DFT results

a learned potential, on a structure that the potential relaxed and DFT didn't run on Al1 C1 Pr1 in Cmcm finished: volume by a learned potential, on a structure that it relaxed and DFT didn't = 19.28 Å³ per atom, formation energy by a learned potential, on a structure that it relaxed and DFT didn't = -0.201 eV per atom, energy above rivals by a learned potential, on a structure that it relaxed and DFT didn't = 213 meV per atom
a learned potential, on a structure that the potential relaxed and DFT didn't run on K8Ni5F26 in I4/m finished: volume by a learned potential, on a structure that it relaxed and DFT didn't = 18.22 Å³ per atom, formation energy by a learned potential, on a structure that it relaxed and DFT didn't = -2.264 eV per atom, energy above rivals by a learned potential, on a structure that it relaxed and DFT didn't = 84 meV per atom
a learned potential, on a structure that the potential relaxed and DFT didn't run on Pb2 Sc3 in P4/mbm finished: volume by a learned potential, on a structure that it relaxed and DFT didn't = 24.20 Å³ per atom, formation energy by a learned potential, on a structure that it relaxed and DFT didn't = -0.457 eV per atom, energy above rivals by a learned potential, on a structure that it relaxed and DFT didn't = 115 meV per atom
a learned potential, on a structure that the potential relaxed and DFT didn't run on Ag1 Gd1 Hg6 in Fm-3m finished: volume by a learned potential, on a structure that it relaxed and DFT didn't = 22.13 Å³ per atom, formation energy by a learned potential, on a structure that it relaxed and DFT didn't = -0.158 eV per atom, energy above rivals by a learned potential, on a structure that it relaxed and DFT didn't = 91 meV per atom
a learned potential, on a structure that the potential relaxed and DFT didn't run on Al1 Co1 H2 O4 in Pmc21 finished: volume by a learned potential, on a structure that it relaxed and DFT didn't = 7.91 Å³ per atom, formation energy by a learned potential, on a structure that it relaxed and DFT didn't = -1.930 eV per atom, energy above rivals by a learned potential, on a structure that it relaxed and DFT didn't = 21 meV per atom
a learned potential, on a structure that the potential relaxed and DFT didn't run on Be1 C2 Li2 O6 in P-1 finished: volume by a learned potential, on a structure that it relaxed and DFT didn't = 9.35 Å³ per atom, formation energy by a learned potential, on a structure that it relaxed and DFT didn't = -2.078 eV per atom, energy above rivals by a learned potential, on a structure that it relaxed and DFT didn't = 74 meV per atom
a learned potential, on a structure that the potential relaxed and DFT didn't run on CaBe2B2O6 in Cm finished: volume by a learned potential, on a structure that it relaxed and DFT didn't = 8.24 Å³ per atom, formation energy by a learned potential, on a structure that it relaxed and DFT didn't = -2.947 eV per atom, energy above rivals by a learned potential, on a structure that it relaxed and DFT didn't = 151 meV per atom
a learned potential, on a structure that the potential relaxed and DFT didn't run on Cu2 K2 O4 Zn1 in C2/m finished: volume by a learned potential, on a structure that it relaxed and DFT didn't = 16.05 Å³ per atom, formation energy by a learned potential, on a structure that it relaxed and DFT didn't = -1.126 eV per atom, energy above rivals by a learned potential, on a structure that it relaxed and DFT didn't = 159 meV per atom